Calculated properties

formula & space group & system & theory & remark & result & experiment \\
\hline
cubic InAgMg & F-43m & - & PBEsol & - & formation energy -0.11 eV/atom & - \\
monoclinic Ag2CuGd3O6 & C2/m & - & HSE06 & doubtful & hole mass (harmonic mean over directions) 3.527 m_e & - \\
tetragonal AuLa2O2 & I4/mmm & - & PBEsol & - & elastic constant C33 104.1 GPa; elastic constant C44 7.09 GPa; Drude plasma energy (mean over directions) 3.227 eV; Drude plasma energy (in the basal plane) 3.908 eV; Drude plasma energy (along c) 0.835 eV; resistivity times mean free path, ρλ (mean over directions) 24.11 10⁻¹⁶ Ω m² & - \\
monoclinic Zn2As3Br & C2/c & - & PBEsol & - & formation energy -0.31 eV/atom & - \\
tetragonal Cu2Ta3 & I4/mmm & external pressure of 4 GPa & HSE06 & - & volume 15.4 Å³/atom & - \\
1T-hafnium(IV) telluride & P-3m1 & - & HSE06+D3(BJ) & - & computed band gap 0.00 eV & - \\
rocksalt strontium monoxide & - & applied [001]–[110] shear of +1.2% & sX-LDA & - & lowest optical phonon at the zone centre (negative if imaginary) 239.9 cm⁻¹ & - \\
TiVMoCo & F-43m & - & optB88-vdW & - & volume 13.6 Å³/atom & - \\
orthorhombic In4TlI2Br3 & Imm2 & - & PBEsol & - & mean distance from Br to its 6 nearest neighbours 3.285 Å & - \\
orthorhombic diantimony tritelluride & Pnma & - & rVV10 & - & formation energy -0.07 eV/atom & Sb2Te3 (rhombohedral, R-3m): formation enthalpy = -56.5 kJ/mol (298 K) \\
triclinic Ga3Sb2As & P-1 & - & r²SCAN & - & density 5.417 g/cm³; mean distance to the nearest neighbour 2.529 Å; lattice constant a 7.329 Å; lattice constant b 7.329 Å; lattice constant c 7.365 Å; mean distance from Sb to its 4 nearest neighbours 2.680 Å & - \\
rhombohedral Sr4N2HBr & R-3m & - & LDA & doubtful & hole mass (harmonic mean over directions) 3.069 m_e & - \\